DFT results

Q: What does HISS give for the (010) surface plane of double perovskite PtZnLa2O6 (8.6 Å film)?
A: The electron affinity is 4.26 eV.

Q: What does sX-LDA give for the (11-20) surface plane of AuLaAsH (P3m1, #156) (8.7 Å film)?
A: The electron affinity is 3.86 eV.

Q: What does rVV10 give for a two-dimensional crystal of PtS2Cl2 (C2/m, #12) (2 layers)?
A: The electron affinity is 6.27 eV.

Q: What does HSE12+SOC give for the (110) surface of RbAlS2 (Ama2) (7.8 Å film)?
A: The electron affinity is 2.36 eV.

Task: estimate the LDA result for a two-dimensional crystal of ZrOTe (P4/nmm, #129) (1 layer).
Answer: electron affinity 4.74 eV

Task: estimate the r²SCAN+rVV10 result for the (101) surface plane of Cd2GeSe4 (I-42m, #121) (15.7 Å film).
Answer: electron affinity 4.29 eV

Task: estimate the HISS result for the (111) surface of Tl2ReCl6 (Fm-3m) (5.6 Å film) (remark: not the ground state).
Answer: electron affinity 3.89 eV

Task: estimate the r²SCAN+rVV10 result for the (11-20) surface plane of CuLuO2 (R-3m, #166) (3.4 Å film).
Answer: electron affinity 2.48 eV